An ordered monolayer of the carboxylic acid C9H18O2 (R-COOH → RCOO* + ½ H2, R = octyl) on clean Ru(0001) (surface density 4.54 molecules per nm², 2 in each cell) was studied in BEEF-vdW on rev-vdW-DF2 geometries (remark: not checked against measurements), where its monolayer formation energy per molecule from the uncoated substrate and the vapor (negative values favorable) equals -1.47 eV and its φ (uncoated substrate) equals 5.23 eV.